V6NiSi (Pm-3, No. 200), superlattice period 1 + 1 by MACE-MPA-0 (machine-learned potential) → formation enthalpy -0.3 eV per atom
Ti2CuRuNi2Al2 (P4mm, No. 99), superlattice period 1 + 1 by r²SCAN → electronic density of states near the Fermi level (within about 0.4 eV) 0.539 states/eV per atom, spin polarization ratio near the Fermi energy 13.97 %, maximum atom-resolved spin moment 0.357 μ_B
MnCdPI (P3m1, No. 156) by GGA-PBEsol → net spin moment 1.0 μ_B/atom
BAlSb2 (P3m1) by GGA-PBEsol → electronic density of states near the Fermi level (within about 0.4 eV) 0.131 states/eV per atom
Cu2AgIn (P4/mmm, No. 123) by r²SCAN → computed bandgap 0.0 eV
V2GaN (P63/mmc) by LDA → electronic density of states near the Fermi level (within about 0.4 eV) 0.761 states/eV per atom
Y3SiGeF (P-4m2, No. 115), superlattice period 2 + 2 by GGA-PBE → volume 24 Å^3/atom
MoRu2Co (P-6m2, No. 187) by GGA-PBE → net spin moment 0.4 μ_B/atom